## orthorhombic GdY2Ag3In3 (space group Amm2, orthorhombic)
GGA-PBEsol results
length of lattice vector a: 4.008 Å
lattice parameter b: 13.26 Å
cell parameter along the c axis: 7.653 Å
theoretical density: 8.188 g/cm3
average nearest-neighbor distance ⟨d_NN⟩: 2.910 Å
shortest In–X distance (X in the first shell): 2.811 Å

## Be2Pb5S5Se2 (space group Cm)
SCAN results
electron effective mass: 0.57 m₀

## rhombohedral CsCuF6 (space group R-3, rhombohedral), +0.5% biaxial strain in the (10-10) plane
HSE results
cell parameter along the c axis: 8.010 Å
theoretical density: 3.567 g/cm3
average nearest-neighbor distance ⟨d_NN⟩: 1.930 Å
shortest F–X distance (X in the first shell): 1.752 Å
maximum distance from F to its first-shell neighbors: 1.752 Å
strain along the (10-10) plane normal: -0.358 %

## CsNa2As (space group Fm-3m)
DFT-LDA results
electron effective mass: 0.08 m₀